Relaxed structures from a DFT study of a Ge dangling bond (backed by two Si and one Ge) near the interface of SiO2 on relaxed Si0.75Ge0.25(001)

They can include metastable forms and reference structures, such as a clean host or a free molecule. Learned potentials proposed many of the starting structures, and made any amorphous part.

A reaction's end (Ge24H5O72Si112, charge +1), relaxed in r2SCAN:
213
Lattice="10.9898 0 0 0 10.9898 0 0.0872 0.6446 30.3031" pbc="T T T"
H 2.736 8.348 0.042
O 10.645 5.243 0.139
O 10.915 0.374 0.298
O 5.286 9.129 0.43
O 3.507 10.958 0.38
Ge 6.606 1.213 0.54
Ge 1.73 7.322 0.544
Si 4.69 4.706 0.704
Si 6.567 6.267 0.716
Si 0.952 1.538 0.83
Si 9.863 10.196 0.772
Si 9.506 4.366 0.893
Si 5.769 8.233 1.72
Si 2.735 0.405 1.795
Si 5.593 2.91 1.936
Si 2.874 5.7 1.886
Si 0.108 8.501 1.916
Si 8.203 0.209 2.042
Si 10.821 2.967 2.192
Si 8.204 5.667 2.254
Si 4.209 7.103 3.23
Si 1.536 9.828 3.229
Si 4.146 1.613 3.262
Si 1.444 4.337 3.262
Si 9.686 7.153 3.313
Si 6.941 9.67 3.267
Si 9.523 1.549 3.48
Si 6.927 4.161 3.463
Ge 5.502 0.117 4.595
Si 2.857 8.459 4.632
Ge 0.065 0.14 4.661
Si 2.799 2.97 4.654
Ge 5.502 5.65 4.676
Ge 0.051 5.7 4.661
Si 8.336 8.455 4.717
Si 8.272 2.909 4.879
Ge 6.866 1.489 6.126
Ge 1.437 1.583 6.061
Si 4.128 4.299 6.093
Si 9.68 4.321 6.114
Ge 6.944 7.047 6.07
Ge 1.458 7.099 6.055
Si 4.158 9.788 6.067
Si 9.68 9.79 6.108
Si 2.81 0.172 7.439
Si 5.536 8.44 7.429
Si 0.051 2.948 7.456
Si 5.497 2.925 7.46
Si 2.79 5.68 7.451
Si 8.308 5.67 7.471
Si 0.051 8.434 7.468
Si 8.31 11.144 7.474
Si 4.139 1.563 8.815
Si 9.662 1.573 8.802
Si 1.432 4.296 8.801
Si 6.928 4.273 8.795
Si 4.157 7.073 8.784
Si 9.651 7.066 8.815
Si 1.447 9.79 8.81
Si 6.926 9.777 8.796
Si 8.316 2.938 10.17
Si 2.802 2.95 10.167
Ge 11.008 5.641 10.177
Ge 5.518 5.661 10.15
Si 2.817 8.429 10.18
Si 8.281 8.44 10.162
Ge 0.05 11.168 10.185
Ge 5.541 11.162 10.177
Si 9.629 9.784 11.538
Ge 1.451 1.603 11.603
Ge 6.952 1.585 11.595
Si 4.143 4.295 11.556
Si 9.645 4.27 11.592
Ge 1.433 7.027 11.575
Ge 6.912 7.064 11.565
Si 4.172 9.781 11.568
Si 5.543 3.004 12.928
Si 8.282 5.66 12.922
Si 10.964 8.398 12.877
Si 2.857 11.175 12.93
Si 0.046 2.967 12.999
Si 2.781 5.599 12.972
Si 5.507 8.417 12.96
Si 8.34 11.162 12.953
Si 1.375 9.779 14.119
Si 4.246 1.606 14.273
Si 9.663 1.596 14.326
Si 6.886 4.387 14.32
Si 4.084 7.04 14.287
Si 9.65 6.985 14.28
Si 6.968 9.752 14.258
Si 1.435 4.268 14.427
Si 2.631 8.396 15.537
Si 8.283 3.022 15.62
Si 8.345 8.415 15.639
Ge 0.082 11.134 15.624
Ge 5.698 11.201 15.621
Si 2.825 2.823 15.741
Ge 0.059 5.728 15.806
Ge 5.446 5.754 15.756
Ge 3.736 10.164 16.608
Si 1.997 0.83 16.855
Si 10.142 9.339 16.855
Si 7.116 1.589 17.004
Si 6.899 7.189 17.037
Si 0.886 7.687 16.976
Si 4.197 4.209 17.095
Ge 9.7 4.185 17.175
H 10.679 3.122 17.689
O 8.368 0.964 17.9
H 5.264 8.828 17.897
H 3.995 9.689 18.064
O 3.278 5.074 18.191
O 7.522 6.3 18.224
O 6.119 8.406 18.21
Si 5.47 2.605 18.291
O 9.76 9.772 18.408
O 1.857 0.655 18.516
O 1.128 7.586 18.624
O 4.358 1.462 18.703
Si 8.718 5.47 18.953
Si 8.87 10.951 19.057
O 0.865 5.099 19.31
Si 2.909 1.492 19.431
O 2.26 2.95 19.374
Si 2.361 4.528 19.418
O 9.772 6.595 19.477
O 7.491 10.293 19.632
O 6.084 3.133 19.693
Si 0.386 6.603 19.681
Si 6.454 9.103 19.768
O 9.71 0.726 20.215
O 8.053 4.755 20.25
O 4.998 9.622 20.231
Si 6.611 4.213 20.758
O 5.526 5.408 20.837
O 6.991 7.988 20.79
O 2.962 4.921 20.854
O 3.806 7.391 20.869
O 3.131 1.05 20.953
O 0.791 6.912 21.204
Si 4.103 5.892 21.415
Si 4.17 8.857 21.433
Si 10.249 11.308 21.7
O 9.919 9.733 21.834
O 2.848 9.648 21.869
O 0.844 0.482 21.965
Si 2.425 11.201 22.138
O 6.766 3.46 22.163
Si 6.734 8.013 22.418
O 5.261 8.677 22.637
O 9.431 1.14 22.814
Si 0.441 6.641 22.76
O 4.037 5.868 23.018
O 6.856 6.514 22.956
O 10.932 5.148 23.135
O 10.111 7.489 23.097
Si 9.446 8.933 23.149
O 7.832 8.916 23.155
O 2.984 0.599 23.594
O 4.993 2.229 23.743
Si 6.346 3.09 23.68
O 1.748 7 23.652
Si 9.061 1.833 24.23
O 7.496 2.16 24.292
Si 3.099 6.332 24.263
O 9.923 3.168 24.371
Si 10.048 4.757 24.445
Si 7.047 5.858 24.433
O 6.197 4.481 24.5
O 9.942 9.582 24.502
Si 3.937 1.393 24.639
O 8.604 5.48 24.553
O 2.782 5.032 25.144
O 3.902 7.408 25.158
O 3.017 2.447 25.434
O 9.366 0.902 25.501
O 6.499 6.946 25.508
O 4.664 11.427 25.734
O 10.844 5.17 25.78
Si 10.085 10.49 25.796
O 0.681 10.684 26.016
Si 3.154 3.863 26.184
Si 5.133 7.521 26.216
O 5.236 9.062 26.697
O 4.609 4.051 26.857
Si 4.501 10.469 27.049
O 9.422 9.781 27.092
O 2.918 10.251 27.299
O 2.159 3.892 27.427
Si 10.579 5.123 27.367
Si 1.443 10.859 27.431
O 4.866 6.591 27.51
O 9.082 5.649 27.703
O 1.379 1.423 27.808
O 10.715 3.601 27.956
Si 5.144 5.065 27.996
O 0.671 6.142 28.031
O 6.713 4.705 28.112
Si 1.182 2.944 28.27
O 5.074 11.1 28.443
O 0.626 9.998 28.53
Si 10.057 9.514 28.555
Si 7.953 5.432 28.836
O 10.087 7.972 28.987
O 4.438 4.901 29.444
Si 0.319 6.966 29.386
O 7.376 6.813 29.506
H 7.407 2.392 29.613
O 9.238 10.329 29.681
O 1.552 3.033 29.832
O 8.568 4.483 30.015
Si 5.07 11.23 30.083

A reaction's end (Ge24H5O72Si112, charge +1), relaxed in r2SCAN:
213
Lattice="10.9898 0 0 0 10.9898 0 0.0872 0.6446 30.3031" pbc="T T T"
H 2.736 8.352 0.042
O 10.646 5.249 0.147
O 10.913 0.377 0.301
O 5.286 9.132 0.429
O 3.508 10.959 0.381
Ge 6.604 1.214 0.538
Ge 1.729 7.326 0.543
Si 4.689 4.708 0.697
Si 6.567 6.268 0.713
Si 0.952 1.541 0.829
Si 9.861 10.197 0.774
Si 9.506 4.368 0.894
Si 5.769 8.234 1.718
Si 2.734 0.407 1.794
Si 5.592 2.912 1.933
Si 2.873 5.702 1.882
Si 0.108 8.503 1.917
Si 8.201 0.211 2.042
Si 10.82 2.969 2.192
Si 8.202 5.669 2.255
Si 4.208 7.104 3.228
Si 1.535 9.831 3.229
Si 4.145 1.615 3.262
Si 1.443 4.34 3.261
Si 9.685 7.155 3.314
Si 6.939 9.671 3.266
Si 9.521 1.551 3.479
Si 6.925 4.162 3.463
Ge 5.5 0.118 4.596
Si 2.856 8.46 4.632
Ge 0.063 0.142 4.661
Si 2.797 2.974 4.653
Ge 0.05 5.702 4.661
Ge 5.5 5.652 4.676
Si 8.334 8.457 4.717
Si 8.271 2.911 4.879
Ge 6.864 1.492 6.127
Ge 1.434 1.587 6.06
Si 4.125 4.302 6.093
Si 9.679 4.323 6.115
Ge 6.942 7.049 6.07
Ge 1.456 7.101 6.056
Si 4.158 9.788 6.069
Si 9.677 9.793 6.108
Si 2.807 0.175 7.436
Si 5.536 8.439 7.434
Si 0.049 2.949 7.459
Si 5.494 2.928 7.46
Si 2.788 5.683 7.453
Si 8.305 5.672 7.471
Si 0.048 8.437 7.468
Si 8.307 11.146 7.476
Si 4.135 1.566 8.813
Si 9.658 1.574 8.803
Si 1.43 4.299 8.805
Si 6.926 4.275 8.795
Si 4.157 7.071 8.79
Si 9.647 7.068 8.814
Si 1.444 9.795 8.807
Si 6.925 9.778 8.802
Si 8.311 2.94 10.169
Si 2.802 2.952 10.17
Ge 11.002 5.645 10.176
Ge 5.518 5.658 10.16
Si 2.814 8.436 10.178
Si 8.281 8.439 10.168
Ge 0.046 11.169 10.186
Ge 5.534 11.166 10.177
Si 9.634 9.781 11.546
Ge 1.441 1.612 11.601
Ge 6.946 1.585 11.594
Si 4.145 4.285 11.571
Si 9.635 4.277 11.588
Ge 1.435 7.032 11.568
Ge 6.905 7.07 11.573
Si 4.168 9.786 11.572
Si 8.271 5.658 12.924
Si 10.968 8.384 12.885
Si 2.845 11.181 12.93
Si 8.327 11.158 12.947
Si 5.56 3.003 12.953
Si 11.025 2.976 12.992
Si 2.783 5.612 12.964
Si 5.497 8.425 12.97
Si 1.369 9.795 14.139
Si 4.218 1.606 14.299
Si 9.64 1.603 14.306
Si 4.094 7.029 14.298
Si 9.635 6.988 14.279
Si 6.98 9.732 14.27
Si 1.427 4.292 14.406
Si 6.872 4.413 14.352
Si 8.297 3.04 15.613
Si 2.611 8.352 15.555
Ge 11.023 11.144 15.615
Ge 5.766 11.226 15.648
Si 2.812 2.879 15.735
Si 8.325 8.377 15.653
Ge 0.045 5.726 15.79
Ge 5.473 5.81 15.797
Ge 3.657 10.292 16.344
Si 1.917 0.925 16.815
Si 10.098 9.351 16.852
Si 7.151 1.639 17.043
Si 0.827 7.689 16.974
Si 4.204 4.244 17.089
Ge 9.746 4.149 17.173
Si 6.872 7.267 17.154
H 10.754 3.08 17.616
O 8.387 0.986 17.918
O 7.527 6.149 18.129
O 3.285 5.1 18.19
O 6.27 8.414 18.183
Si 5.443 2.601 18.288
O 9.734 9.776 18.405
O 1.838 0.675 18.464
O 4.339 1.418 18.613
O 1.064 7.573 18.615
H 2.764 9.24 18.599
H 3.498 9.346 18.694
Si 8.709 5.4 18.932
Si 8.847 10.949 19.085
O 2.301 2.956 19.341
O 0.872 5.083 19.305
Si 2.912 1.483 19.389
Si 2.377 4.536 19.417
O 9.741 6.536 19.481
O 5.975 3.098 19.731
Si 0.354 6.572 19.682
Si 6.46 9.072 19.664
O 7.474 10.323 19.662
O 9.723 0.724 20.219
O 8.033 4.655 20.203
O 5.015 9.607 20.194
Si 6.584 4.181 20.754
O 5.536 5.407 20.837
O 7.002 7.999 20.76
O 3.143 1.037 20.904
O 2.97 4.92 20.855
O 3.806 7.389 20.874
O 0.774 6.9 21.195
Si 4.114 5.896 21.415
Si 4.202 8.864 21.403
Si 10.27 11.311 21.701
O 2.873 9.652 21.846
O 9.96 9.734 21.841
O 0.868 0.497 21.943
Si 2.448 11.2 22.109
O 6.766 3.446 22.163
Si 6.754 8.03 22.375
O 5.279 8.684 22.619
O 9.457 1.14 22.821
Si 0.446 6.639 22.758
O 6.875 6.533 22.938
O 4.051 5.856 23.019
O 10.941 5.146 23.136
O 10.124 7.492 23.106
O 7.848 8.927 23.134
Si 9.457 8.936 23.147
O 3.003 0.614 23.562
O 1.761 6.997 23.636
Si 6.357 3.096 23.686
O 5 2.244 23.761
Si 9.072 1.836 24.232
O 7.506 2.161 24.292
Si 3.109 6.331 24.255
O 9.927 3.175 24.379
Si 10.053 4.764 24.445
Si 7.059 5.878 24.413
O 6.216 4.496 24.492
O 8.615 5.495 24.549
O 9.941 9.582 24.508
Si 3.937 1.398 24.632
O 2.785 5.036 25.144
O 3.907 7.41 25.152
O 3.009 2.445 25.429
O 9.374 0.907 25.507
O 6.509 6.958 25.496
O 4.651 11.425 25.731
O 10.85 5.176 25.781
Si 10.086 10.491 25.798
O 0.684 10.682 26.021
Si 3.154 3.862 26.178
Si 5.142 7.524 26.205
O 5.238 9.063 26.696
O 4.61 4.046 26.852
Si 4.499 10.467 27.046
O 9.422 9.785 27.096
O 2.918 10.245 27.31
O 2.163 3.892 27.425
Si 10.583 5.123 27.366
Si 1.445 10.857 27.436
O 4.878 6.59 27.498
O 9.086 5.649 27.706
O 1.385 1.422 27.814
O 10.718 3.602 27.956
Si 5.147 5.064 27.986
O 0.673 6.141 28.037
O 6.715 4.7 28.114
Si 1.186 2.945 28.267
O 5.074 11.103 28.44
O 0.624 10.001 28.538
Si 10.056 9.516 28.557
Si 7.954 5.431 28.834
O 10.086 7.973 28.989
O 4.44 4.907 29.437
Si 0.317 6.968 29.388
O 7.378 6.812 29.506
H 7.409 2.396 29.615
O 9.236 10.329 29.686
O 1.552 3.036 29.832
O 8.569 4.484 30.016
Si 5.069 11.231 30.078

A reaction's end (Ge24H5O72Si112, charge +1), relaxed in HSE06:
213
Lattice="10.9898 0 0 0 10.9898 0 0.0872 0.6446 30.3031" pbc="T T T"
H 2.72 8.341 0.055
O 10.608 5.268 0.158
O 10.905 0.352 0.339
O 5.288 9.118 0.442
O 3.513 10.944 0.409
Ge 6.605 1.205 0.557
Ge 1.714 7.316 0.565
Si 4.683 4.711 0.733
Si 0.946 1.523 0.83
Si 6.561 6.262 0.753
Si 9.857 10.181 0.824
Si 9.491 4.369 0.914
Si 5.762 8.231 1.741
Si 2.73 0.403 1.81
Si 5.587 2.904 1.95
Si 2.865 5.7 1.909
Si 0.105 8.491 1.953
Si 8.195 0.208 2.072
Si 10.825 2.967 2.189
Si 8.197 5.66 2.285
Si 4.201 7.107 3.245
Si 1.536 9.828 3.248
Si 4.138 1.613 3.276
Si 1.44 4.331 3.277
Si 9.679 7.147 3.34
Si 6.935 9.665 3.287
Si 9.524 1.556 3.489
Si 6.918 4.151 3.481
Ge 5.495 0.115 4.608
Si 2.855 8.462 4.649
Ge 0.061 0.142 4.671
Si 2.795 2.97 4.667
Ge 5.495 5.649 4.685
Ge 0.047 5.692 4.678
Si 8.331 8.453 4.735
Si 8.272 2.908 4.892
Ge 6.864 1.485 6.136
Ge 1.434 1.582 6.073
Si 4.123 4.298 6.104
Si 9.677 4.317 6.13
Ge 6.939 7.041 6.081
Ge 1.456 7.097 6.067
Si 4.156 9.787 6.084
Si 9.677 9.79 6.118
Si 5.535 8.437 7.439
Si 2.807 0.172 7.45
Si 0.049 2.945 7.468
Si 5.495 2.926 7.466
Si 2.79 5.678 7.462
Si 8.306 5.667 7.481
Si 0.047 8.435 7.476
Si 8.31 11.14 7.485
Si 4.137 1.564 8.82
Si 9.661 1.569 8.808
Si 1.432 4.292 8.809
Si 6.928 4.269 8.8
Si 4.158 7.071 8.79
Si 9.647 7.066 8.819
Si 1.446 9.789 8.816
Si 6.926 9.772 8.804
Si 8.314 2.933 10.17
Si 2.804 2.95 10.175
Ge 11.006 5.641 10.177
Ge 5.519 5.657 10.157
Si 2.82 8.43 10.178
Si 8.28 8.436 10.169
Ge 0.049 11.166 10.193
Ge 5.539 11.162 10.178
Si 9.629 9.777 11.543
Ge 1.454 1.6 11.61
Ge 6.95 1.581 11.595
Si 4.148 4.29 11.566
Si 9.642 4.266 11.587
Ge 1.44 7.027 11.566
Ge 6.91 7.062 11.575
Si 4.17 9.782 11.571
Si 5.551 2.999 12.938
Si 8.282 5.648 12.921
Si 10.976 8.393 12.87
Si 2.861 11.172 12.94
Si 8.329 11.15 12.95
Si 0.043 2.97 12.992
Si 2.786 5.607 12.965
Si 5.5 8.421 12.964
Si 1.379 9.775 14.126
Si 4.253 1.598 14.286
Si 9.654 1.591 14.302
Si 6.882 4.389 14.33
Si 4.081 7.043 14.292
Si 9.661 6.98 14.255
Si 6.971 9.736 14.267
Si 1.439 4.277 14.407
Si 8.295 3.014 15.607
Si 2.626 8.392 15.552
Si 8.352 8.374 15.612
Ge 0.068 11.138 15.602
Ge 5.705 11.186 15.644
Si 2.824 2.842 15.721
Ge 0.06 5.727 15.784
Ge 5.468 5.787 15.753
Ge 3.714 10.184 16.612
Si 1.981 0.858 16.811
Si 10.118 9.345 16.826
Si 7.115 1.602 17
Si 0.859 7.696 16.962
Ge 9.759 4.133 17.148
Si 4.192 4.24 17.064
Si 6.914 7.21 17.069
H 10.763 3.069 17.615
O 8.319 0.983 17.959
O 7.549 6.132 18.098
O 6.321 8.375 18.128
H 3.774 9.756 18.122
Si 5.452 2.629 18.247
O 3.278 5.088 18.179
O 9.72 9.781 18.378
O 1.836 0.699 18.48
O 4.34 1.47 18.631
O 1.083 7.59 18.615
Si 8.733 5.39 18.906
Si 8.852 10.948 19.072
H 4.421 9.738 19.235
O 0.865 5.106 19.305
Si 2.903 1.523 19.376
O 2.265 2.976 19.379
Si 2.364 4.552 19.402
O 9.74 6.551 19.461
Si 6.569 8.979 19.583
O 6.028 3.115 19.683
Si 0.351 6.597 19.664
O 7.501 10.261 19.695
O 4.983 9.532 20.059
O 9.711 0.704 20.229
O 8.049 4.689 20.205
Si 6.613 4.169 20.734
O 6.934 7.936 20.738
O 2.961 4.937 20.843
O 3.192 1.048 20.884
O 5.54 5.374 20.866
O 3.831 7.372 20.904
O 0.754 6.919 21.188
Si 4.12 5.856 21.431
Si 4.155 8.838 21.427
Si 10.301 11.35 21.704
O 2.866 9.687 21.787
O 0.9 0.578 21.911
O 10.064 9.772 21.909
O 6.789 3.42 22.138
Si 2.466 11.255 22.088
Si 6.753 8.057 22.356
O 5.313 8.82 22.54
O 9.501 1.18 22.826
Si 0.447 6.659 22.751
O 4.035 5.846 23.03
O 6.801 6.593 22.976
O 7.871 8.967 23.02
O 10.935 5.176 23.145
O 10.144 7.525 23.13
Si 9.475 8.963 23.162
O 3.034 0.61 23.547
O 1.771 7.011 23.619
O 5.039 2.213 23.744
Si 6.384 3.082 23.662
Si 9.102 1.863 24.238
O 7.532 2.16 24.284
Si 3.095 6.329 24.265
O 9.922 3.218 24.385
Si 10.038 4.805 24.449
Si 7.035 5.886 24.423
O 6.225 4.487 24.457
O 8.597 5.533 24.511
Si 3.964 1.398 24.628
O 9.8 9.563 24.58
O 3.91 7.409 25.143
O 2.763 5.047 25.159
O 3.046 2.469 25.395
O 9.423 0.945 25.512
O 6.488 6.939 25.527
O 4.648 11.426 25.74
O 10.806 5.222 25.794
Si 10.052 10.498 25.833
O 0.662 10.6 26.012
Si 3.148 3.868 26.182
Si 5.123 7.523 26.225
O 5.219 9.066 26.692
O 4.59 4.077 26.872
Si 4.487 10.47 27.059
O 9.38 9.855 27.151
O 2.904 10.255 27.3
O 2.139 3.86 27.409
Si 10.554 5.13 27.381
Si 1.42 10.836 27.421
O 4.847 6.604 27.518
O 1.322 1.41 27.739
O 9.06 5.645 27.732
O 10.693 3.598 27.932
Si 5.125 5.083 28.019
O 6.691 4.717 28.139
O 0.656 6.124 28.059
Si 1.149 2.92 28.241
O 0.613 10.008 28.546
O 5.057 11.089 28.456
Si 10.045 9.53 28.588
Si 7.935 5.433 28.868
O 10.085 7.977 28.962
Si 0.299 6.969 29.399
O 4.425 4.93 29.466
O 7.365 6.809 29.543
H 7.408 2.384 29.629
O 9.233 10.306 29.74
O 1.522 2.979 29.8
O 8.552 4.481 30.039
Si 5.068 11.218 30.101

A reaction's end (Ge24H5O72Si112, charge +1), relaxed in HSE06:
213
Lattice="10.9898 0 0 0 10.9898 0 0.0872 0.6446 30.3031" pbc="T T T"
H 2.722 8.346 0.064
O 10.612 5.274 0.176
O 10.906 0.358 0.342
O 5.287 9.119 0.445
O 3.513 10.942 0.414
Ge 6.6 1.205 0.554
Ge 1.714 7.319 0.566
Si 4.682 4.713 0.729
Si 0.948 1.528 0.833
Si 6.561 6.261 0.753
Si 9.856 10.184 0.813
Si 9.492 4.37 0.92
Si 5.762 8.231 1.74
Si 2.729 0.403 1.811
Si 5.584 2.905 1.947
Si 2.864 5.701 1.907
Si 0.101 8.493 1.949
Si 8.193 0.208 2.065
Si 10.824 2.967 2.194
Si 8.194 5.661 2.289
Si 4.198 7.107 3.244
Si 1.53 9.829 3.247
Si 4.136 1.615 3.276
Si 1.438 4.334 3.277
Si 9.676 7.151 3.339
Si 6.934 9.667 3.285
Si 9.518 1.555 3.488
Si 6.913 4.152 3.481
Ge 5.492 0.116 4.606
Si 2.851 8.462 4.648
Ge 0.055 0.142 4.67
Si 2.792 2.972 4.668
Ge 5.49 5.649 4.685
Ge 0.043 5.695 4.676
Si 8.327 8.456 4.735
Si 8.267 2.908 4.891
Ge 6.859 1.486 6.137
Ge 1.428 1.584 6.071
Si 4.118 4.3 6.105
Si 9.672 4.318 6.128
Ge 6.934 7.043 6.081
Ge 1.451 7.098 6.067
Si 4.151 9.787 6.081
Si 9.671 9.792 6.12
Si 2.802 0.172 7.446
Si 5.528 8.437 7.44
Si 0.043 2.946 7.467
Si 5.489 2.927 7.467
Si 2.784 5.68 7.463
Si 8.3 5.668 7.479
Si 0.042 8.436 7.476
Si 8.303 11.142 7.486
Si 4.13 1.565 8.817
Si 9.654 1.572 8.808
Si 1.425 4.294 8.81
Si 6.922 4.272 8.8
Si 4.151 7.071 8.794
Si 9.641 7.067 8.818
Si 1.441 9.791 8.813
Si 6.918 9.773 8.804
Si 2.798 2.949 10.173
Si 8.308 2.937 10.171
Ge 10.998 5.643 10.177
Ge 5.513 5.657 10.16
Si 2.811 8.433 10.18
Si 8.271 8.436 10.167
Ge 0.044 11.167 10.189
Ge 5.529 11.164 10.178
Si 9.623 9.778 11.537
Ge 1.441 1.607 11.609
Ge 6.943 1.583 11.593
Si 4.142 4.284 11.568
Si 9.632 4.273 11.589
Ge 1.432 7.029 11.567
Ge 6.902 7.065 11.577
Si 4.164 9.783 11.573
Si 5.553 3.002 12.945
Si 8.27 5.651 12.924
Si 10.954 8.384 12.869
Si 2.846 11.172 12.937
Si 8.326 11.154 12.941
Si 11.023 2.976 12.993
Si 2.781 5.607 12.96
Si 5.491 8.425 12.968
Si 1.351 9.783 14.121
Si 4.229 1.606 14.292
Si 9.638 1.6 14.299
Si 6.87 4.404 14.346
Si 4.087 7.028 14.291
Si 9.637 6.986 14.269
Si 6.981 9.73 14.261
Si 1.427 4.291 14.403
Si 2.586 8.347 15.526
Si 8.296 3.031 15.608
Si 8.331 8.377 15.638
Ge 11.027 11.142 15.603
Ge 5.773 11.23 15.636
Si 2.818 2.875 15.721
Ge 0.045 5.729 15.784
Ge 5.475 5.808 15.784
Ge 3.654 10.28 16.327
Si 1.927 0.922 16.803
Si 10.099 9.353 16.842
Si 7.149 1.636 17.043
Si 0.827 7.694 16.977
Si 4.203 4.243 17.075
Si 6.887 7.257 17.134
Ge 9.755 4.139 17.163
H 10.765 3.069 17.601
O 8.366 0.991 17.944
O 7.551 6.139 18.096
O 3.288 5.094 18.177
O 6.29 8.399 18.169
H 3.187 9.371 18.191
Si 5.444 2.614 18.272
O 9.728 9.786 18.389
O 1.861 0.67 18.451
H 3.843 9.637 18.475
O 4.344 1.432 18.602
O 1.073 7.58 18.617
Si 8.719 5.394 18.921
Si 8.843 10.943 19.09
O 2.294 2.959 19.323
O 0.881 5.09 19.292
Si 2.919 1.495 19.376
Si 2.382 4.537 19.403
O 9.75 6.529 19.466
O 5.979 3.119 19.708
Si 0.36 6.573 19.676
Si 6.467 9.047 19.65
O 7.48 10.295 19.667
O 9.719 0.705 20.23
O 8.029 4.666 20.192
O 5.008 9.577 20.154
Si 6.586 4.181 20.748
O 6.988 7.975 20.75
O 2.978 4.915 20.839
O 3.161 1.054 20.89
O 5.534 5.398 20.862
O 3.802 7.382 20.883
O 0.76 6.885 21.196
Si 4.108 5.889 21.422
Si 4.204 8.861 21.388
Si 10.293 11.328 21.709
O 2.889 9.671 21.823
O 0.893 0.523 21.92
O 10.002 9.759 21.896
O 6.774 3.427 22.144
Si 2.468 11.219 22.095
Si 6.749 8.032 22.362
O 5.283 8.701 22.597
O 9.504 1.178 22.826
Si 0.437 6.643 22.762
O 4.024 5.851 23.023
O 6.862 6.549 22.952
O 10.124 7.505 23.108
O 7.846 8.941 23.089
O 10.927 5.158 23.156
Si 9.451 8.943 23.164
O 3.017 0.623 23.553
O 1.75 6.999 23.639
Si 6.375 3.083 23.669
O 5.032 2.215 23.755
Si 9.098 1.851 24.239
O 7.531 2.162 24.279
Si 3.092 6.33 24.262
O 9.932 3.195 24.413
Si 7.046 5.877 24.415
O 6.221 4.484 24.468
Si 10.042 4.784 24.467
Si 3.954 1.396 24.629
O 8.601 5.506 24.554
O 9.856 9.544 24.566
O 2.77 5.04 25.154
O 3.895 7.402 25.159
O 3.042 2.462 25.413
O 9.397 0.915 25.506
O 6.485 6.942 25.504
O 4.642 11.423 25.741
O 10.822 5.206 25.806
Si 10.059 10.483 25.822
O 0.664 10.625 26.021
Si 3.151 3.868 26.183
Si 5.127 7.522 26.212
O 5.222 9.063 26.693
O 4.592 4.075 26.877
O 9.39 9.829 27.139
Si 4.486 10.464 27.054
O 2.905 10.248 27.31
O 2.144 3.867 27.415
Si 10.562 5.122 27.389
Si 1.425 10.84 27.428
O 4.87 6.606 27.517
O 9.069 5.641 27.742
O 1.341 1.409 27.771
O 10.701 3.595 27.952
Si 5.132 5.084 28.015
O 0.658 6.122 28.072
O 6.695 4.709 28.15
Si 1.162 2.924 28.252
O 0.615 10.004 28.549
O 5.055 11.085 28.456
Si 10.047 9.526 28.582
Si 7.939 5.429 28.871
O 10.083 7.977 28.979
Si 0.298 6.969 29.406
O 4.427 4.937 29.465
O 7.369 6.806 29.548
H 7.406 2.389 29.631
O 9.235 10.313 29.729
O 1.533 2.992 29.814
O 8.555 4.481 30.048
Si 5.064 11.215 30.095
